Computed values

The band of the Si-O stretch of OH bonded to Hf and Si (one mode per cell) at the reacting site after the step O-HfCl3* + NH3 → O-HfCl2(NH2)* + HCl (earlier: HfCl4 binds at O-H and loses Cl as HCl) on (101) surface of α-cristobalite SiO$_2$ with 4.9 Q³ silanols/nm² (in-plane cell area of 1.6 nm²) was studied in DFT (PBEsol) (remark: not checked against measurements; another conformer than in r2SCAN+rVV10; the product may have lower forms), where its infrared band strength per cell for out-of-plane polarisation equals 49 km/mol.

The band of the bend of OH bonded to two Hf (the lower in wavenumber of 2 such; one mode per cell) at the reacting site before the step O-H* + AlMe3 → O-AlMe2* + CH4 on HfO$_2$(-111) (monoclinic, hydroxylated, terminal OH 2.3/nm², bridging OH 2.3/nm²) (in-plane cell area of 1.3 nm²) was studied in r²SCAN+rVV10 (remark: not checked against measurements), where its infrared band strength per cell for out-of-plane polarisation equals 35 km/mol.

Within DFT (PBEsol), the band of the C-H stretch of CH bonded to two C and Ru (4 modes per cell) at the reacting site after the step N-H* + Ru(EtCp)(dmpd) → N-Ru(EtCp)* + Hdmpd (dmpd = 2,4-dimethylpentadienyl) on β-Si$_3$N$_4$(0001) surface terminated with 6.0 NH$_2$ and 6.0 NH per nm² (in-plane cell area of 1.5 nm²) (remark: not checked against measurements; the product may have lower forms) is found to have an infrared band strength per cell for out-of-plane polarisation of 2.4 km/mol.

Within DFT (PBEsol), the band of the Hf-N stretch of N bonded to two C and Hf (mixed with the rock of CH3 bonded to C; 2 modes per cell) at the reacting site after the step Si-H* + Hf(NEtMe)4 → Si-Hf(NEtMe)3* + HNEtMe on H–Si(111) (one Si–H bond per surface Si) (in-plane cell area of 1.2 nm²) (remark: not checked against measurements; the product may have lower forms) is found to have an infrared band strength per cell for out-of-plane polarisation of 0.0 km/mol.

Within rev-vdW-DF2, the band of the bend of CH bonded to two C and Mo (the lower in wavenumber of 2 such; one mode per cell) at the reacting site after the step RuCp2 → Ru(C5H5)* + C5H5* on clean (110) surface of molybdenum (in-plane cell area of 1.1 nm²) (remark: not checked against measurements; the product may have lower forms) is found to have an infrared band strength per cell for out-of-plane polarisation of 2.0 km/mol.

The band of the bend of OH bonded to In and Zn (mixed with the Ga-O stretch of O bonded to Ga and Si; the lower in wavenumber of 2 such; one mode per cell) at the reacting site after the step O-H* + O-SiH2(NEt2)* → (O)2SiH2* + HNEt2 (earlier: SiH2(NEt2)2 binds at O-H and loses NEt2 as HNEt2) on a-InGaZnO$_4$ terminated by OH at an areal density of 6.9 nm⁻² (in-plane cell area of 1.2 nm²) was studied in r²SCAN+rVV10 (remark: not checked against measurements; one small patch, and a learned potential made the glass; the product may have lower forms; less sure, as it couples to atoms that were held), where its infrared band strength per cell for out-of-plane polarisation equals 18 km/mol.

The band of the in-plane vibration of H bonded to three Ru (the lower in wavenumber of 2 such; one mode per cell) at the reacting site after the step OMe* → H2C=O* + H* (earlier: OMe is adsorbed alone) on clean (0001) surface of ruthenium (in-plane cell area of 1.0 nm²) was studied in rev-vdW-DF2 (remark: not checked against measurements; the product may have lower forms), where its infrared band strength per cell for out-of-plane polarisation equals 0.0 km/mol.

The band of the O-H stretch of hydrogen-bonded OH bonded to two Al (one mode per cell) at the reacting site after the step Ru(dmbd)(CO)3 → Ru(dmbd)(CO)2* + CO (dmbd = 2,3-dimethylbutadiene) on hydroxylated α-Al$_2$O$_3$(0001) with a bridging OH density of 15.3 nm⁻² (in-plane cell area of 1.4 nm²) was studied in DFT (PBEsol) (remark: not checked against measurements; the product may have lower forms), where its infrared band strength per cell for out-of-plane polarisation equals 70 km/mol.

The band of the scissor of CH2 bonded to C and Ir (mixed with the bend of CH bonded to two C and Ru; one mode per cell) at the reacting site after the step Ru(EtCp)2 → C14H17Ru* + H* (Ru(EtCp)2 dissociates at a C-H bond of an ethyl's CH3) on clean (111) surface of iridium (in-plane cell area of 1.0 nm²) was studied in r²SCAN+rVV10 (remark: not checked against measurements; the product may have lower forms), where its infrared band strength per cell for out-of-plane polarisation equals 0.1 km/mol.

The band of the symmetric N-C stretch of CH3 bonded to N (the lower in wavenumber of 2 such; one mode per cell) at the reacting site after the step Hf(NMe2)4 → Hf(NMe2)3* + NMe2* on clean Ge(100)-p(2×2) with buckled dimers (in-plane cell area of 1.3 nm²) was studied in DFT (PBEsol) (remark: not checked against measurements; another conformer than in r2SCAN+rVV10; the product may have lower forms; rough, from few k-points), where its integrated IR absorption intensity per cell, summed over both in-plane polarisations equals 160 km/mol.